First-principles data

We ran PBEsol on Al₆ZrSn (Amm2, No. 38) (remark: doubtful) and found that its electronic density of states near the Fermi level (within about 0.2 eV) is 0.407 states/eV per atom.
When Mg3AuAl3Si2 (P-62m) is calculated with r2SCAN, the computed E_gap is 0.00 eV.
When ordered AgGaSe₀.₅S₀.₅Te (C2, No. 5) is calculated with r2SCAN, the electron effective mass m* is 0.12 m₀.
We ran LDA on NaBC (P6₃/mmc, No. 194) (ε_biax = -3% in the (0001) plane) and found that its elastic strain energy is 33.31 meV atom⁻¹ and its average in-plane stress (σxx + σyy)/2 (tensile > 0) is -20.88 GPa.